1. bare Co(0001) substrate, ordered monolayer of the phosphonic acid C6H6F9O3P (R-PO(OH)2 → RPO3H* + ½ H2, R = 1H,1H,2H,2H-perfluorohexyl), surface density 3.17 molecules per nm², 1 in each cell: optB88-vdW on rev-vdW-DF2 geometries (remark: not checked against measurements; noisy by about 0.05 eV) WF of the uncoated surface 5.23 eV
2. bare Ti(0001), ordered monolayer of the phosphonic acid C10H6F17O3P (R-PO(OH)2 → RPO3H* + ½ H2, R = 1H,1H,2H,2H-perfluorodecyl), 3.37 molecules per nm², 1 per cell: rev-vdW-DF2 (remark: not checked against measurements; r2SCAN+rVV10's magnetism here may be an artefact) WF of the uncoated surface 4.59 eV
3. clean RuAl(110), ordered monolayer of the thiol C18H38S (R-SH → RS* + ½ H2, R = octadecyl), surface density 3.99 molecules per nm², 1 in each cell: optB88-vdW on rev-vdW-DF2 geometries (remark: not checked against measurements; r2SCAN+rVV10's magnetism here may be an artefact; noisy by about 0.05 eV) WF of the uncoated surface 4.92 eV
4. bare Ir(111) substrate, ordered monolayer of the alkyne C20H38 (R-C≡CH → RCC* + ½ H2, R = octadecyl), surface density 5.24 molecules per nm², 1 in each cell: r2SCAN+rVV10 on rev-vdW-DF2 geometries (remark: not checked against measurements) WF of the uncoated surface 5.64 eV
5. bare Al(111), ordered monolayer of the thiol C11H22S (R-SH → RS* + ½ H2, R = undec-10-enyl), 4.84 molecules per nm², 1 per cell: rev-vdW-DF2 (remark: not checked against measurements) WF of the uncoated surface 4.32 eV
6. bare Ru(0001) substrate, ordered monolayer of the phosphonic acid C12H27O3P (R-PO(OH)2 → RPO3H* + ½ H2, R = dodecyl), surface density 3.97 molecules per nm², 1 in each cell: optB88-vdW on rev-vdW-DF2 geometries (remark: not checked against measurements; noisy by about 0.05 eV) WF of the uncoated surface 5.32 eV
7. clean RuO₂(110), ordered monolayer of the thiol C12H26S (R-SH → RS* + H*, R = dodecyl, H* on a surface anion), surface density 5.1 molecules per nm², 2 in each cell: BEEF-vdW on rev-vdW-DF2 geometries (remark: not checked against measurements; r2SCAN+rVV10's magnetism here may be an artefact) WF of the uncoated surface 5.78 eV
8. bare W(110) substrate, ordered monolayer of the carboxylic acid C12H25NO2 (R-COOH → RCOO* + ½ H2, R = 11-aminoundecyl), surface density 4.04 molecules per nm², 2 in each cell: BEEF-vdW on rev-vdW-DF2 geometries (remark: not checked against measurements) WF of the uncoated surface 5.07 eV